Simulation summary

| formula | case | theory | remark | ΔE of reaction with adsorbates at infinite separation [eV] |
|---|---|---|---|---|
| dissociation of SiH3OC(CH3)(CHC(CH3)(O))* into acac* and SiH3* on Si-terminated CoSi2(111) | acac: acetylacetonate | optB88-vdW//rev-vdW-DF2 | not checked against measurements; a lower, chelated state may have been missed | -0.44 |